Computed values

PBEsol run on AlGa2P3 (Cmc2_1) finished: formation energy referenced to the P63mc phases of GaP and AlP = 2.221 meV atom⁻¹